DFT results

1. AlCoMn2 in F-43m, cubic, point defect Sb(Al), 1 in every 8 substituted: PBEsol (remark: doubtful) net spin moment of the cell 18 μB, largest spin moment on one atom 2.535 μB
2. TeSePtS6 in Cm, monoclinic: rev-vdW-DF2 (remark: doubtful: it relaxed to a cell whose proportions differ from the given one's by over 8%) hole mass (harmonic mean over directions) 0.738 m_e, energy of mixing from Te2PtS6 and Se2PtS6 in the C2/m structure 7.279 meV/atom
3. InK2Cl3 in Immm, orthorhombic: MACE-MPA-0 (machine-learned potential) shear modulus (Hill average) 8.31 GPa, Young's modulus (Hill average) 21.45 GPa, Poisson's ratio (Hill average) 0.291, longitudinal speed of sound in a polycrystal 3.386 km/s, transverse speed of sound in a polycrystal 1.838 km/s, elastic Debye temperature 189.1 K
4. FeN4 in P-1, triclinic, point defect As(N) (3-fold site), 1 in every 28 substituted: r2SCAN (remark: doubtful: two programs disagree under PBEsol) spin polarisation near the Fermi level 7.42 %, net spin moment of the cell 0.174 μB
5. Al2Ca2O5 in Ima2, orthorhombic, point defect Mo(Al) (6-fold site), 1 in every 8 substituted: HSE03 calculated widest gap near the Fermi level 2.635 eV, calculated gap between filled and empty levels 2.635 eV, net spin moment of the cell 3 μB, largest spin moment on one atom 1.806 μB
6. TcUC2 in Pnma, orthorhombic: PBEsol volume 11.8 Å³/atom
7. Co2LaGeN in Cmcm, orthorhombic: r2SCAN lattice constant a 3.816 Å, lattice constant b 11.08 Å, lattice constant c 6.900 Å, density 7.820 g/cm³, mean distance to the nearest neighbour 2.126 Å, mean distance from Ge to its 6 nearest neighbours 2.433 Å
8. PbFrCO3F in P-6m2, hexagonal: r2SCAN lattice constant a 5.445 Å, lattice constant c 5.057 Å
9. Sc5GeS4, (110) slab, thickness ≈ 12 Å, indexed as {210} in the underlying cubic cell: mBEEF density of states within about 0.2 eV of the Fermi level 0.476 states/eV per atom
10. Al6NiCo5 in P2/m, monoclinic: SG4 calculated band gap 0.00 eV
11. Ni2MgCa2 in P4/mbm, tetragonal, point defect V(Mg)^{0}, 30-atom cell, chemical potentials of the pure elements: r²SCAN+rVV10 formation energy 1.27 eV
12. PtTl2Cl4Br2(101) surface in I4/mmm, tetragonal, thickness t = 17.1 Å: PBEsol surface energy 0.06 J/m2
13. VO2 in I4/m: HSE06 (remark: doubtful) calculated band gap 1.13 eV; vs measured: VO2 (monoclinic): band gap 0.6 eV (semiconducting phase, approximate value)
14. HgAgRbTe2 in C2/m, monoclinic: HSE06 mean electron effective mass 0.16 m_e
15. ordered Mg0.4Zn0.6S in I-4m2, tetragonal: LDA (remark: doubtful: it includes the strain energy of another functional's geometry) formation energy -1.12 eV/atom
16. cubic pyrochlore Ta2Ca2O7, point defect Ni(Ca), 1 in every 8 substituted: HSE06 calculated gap between filled and empty levels 3.801 eV, net spin moment of the cell 2 μB, largest spin moment on one atom 1.696 μB
17. Ba3Ti2SnO9 in P-3m1, neutral Ba vacancy (site 2 of 2), 30-atom cell, from the pure elements: HSE06 (remark: doubtful: it includes the strain energy of another functional's geometry) formation energy 9.89 eV
18. monoclinic AlNbO4 in C2/m, Hf substituting for Al, 1 in 6: r2SCAN calculated widest gap near the Fermi level 3.566 eV, calculated gap between filled and empty levels 0.239 eV
19. Pt2LaGe(100) surface in Cmcm, orthorhombic, thickness t = 10.2 Å: r2SCAN work function 3.64 eV
20. Al2GeTe(110) surface in I-42d, tetragonal, thickness t = 19.0 Å: PBEsol+D3 (remark: doubtful: it includes the strain energy of another functional's geometry) surface energy 0.79 J/m2
21. Pb7SSe2Te4 in P1, triclinic, point defect As(Te) (site 4 of 4), 1 in every 8 substituted: PBEsol lattice constant a 4.387 Å, lattice constant b 9.850 Å, lattice constant c 10.82 Å, mean distance from the doped site to its 6 nearest neighbours 2.980 Å, change in volume per atom -1.877 %
22. tetragonal CsO2 in I4/mmm, tetragonal, point defect N(i)^{0}, 24-atom simulation cell: LDA density of states within about 0.4 eV of the Fermi level 1.222 states/eV per atom
23. MoSi5C6 in P3m1, trigonal, point defect Ga(Si) (site 4 of 5), 1 in every 20 substituted: r²SCAN+SOC density of states within about 0.4 eV of the Fermi level 0.191 states/eV per atom
24. NiSe2 in P-3m1, trigonal, 2D form, 5 layers thick: r²SCAN+D3(BJ) calculated band gap 0.00 eV